HSE run on ordered LaP0.5As0.5 (P4/mmm, No. 123), (110) facet, 9.1 Å slab (remark: doubtful: this k-mesh is coarse for a metal) finished: ionization energy = 3.92 eV
WC run on Ca1 Ir1 Sn1, slab model of the (100) surface, approximately 11 Å thick, indexed in the ordered unit cell, with Sr on the outermost Ca sites finished: density of states within about 0.2 eV of the Fermi level = 0.582 states/eV per atom
r²SCAN run on Hf2 Nb1 O8 Sc1 (I-4, No. 82), neutral vacant hafnium site (4-fold site), 24-atom simulation cell finished: net spin moment of the cell = 4 μB, largest spin moment on one atom = 0.793 μB
GGA-PBEsol run on MnReIr8 (P4/m) finished: density of states within about 0.4 eV of the Fermi level = 0.885 states/eV per atom, spin polarisation near the Fermi level = -0.13 %, shear modulus (Hill average) = 220.2 GPa, Young's modulus (Hill average) = 545.2 GPa, highest zone-centre vibration of the computed cell = 225.6 cm⁻¹, largest spin moment on one atom = 2.414 μB
GGA-PBEsol run on Au1 Pd1 Sb2 Sn6 (C2, No. 5) (remark: without LO-TO splitting) finished: highest zone-center phonon frequency = 152 cm-1
r²SCAN run on Ru4 Ta1 Ti3 (P4/mmm, No. 123), neutral vacant tantalum site, 32-atom simulation cell finished: mean outward shift of the defect site's first shell of neighbours = -0.014 Å, largest shift of a host atom = 0.107 Å
N12 run on Nb1 O4 V1 (C2/m, No. 12) finished: largest spin moment on one atom = 1.740 μB
vdW-DF3-opt1 run on Be1 Hg1 S2 (Pmn21, No. 31) finished: mean electron effective mass = 0.20 m_e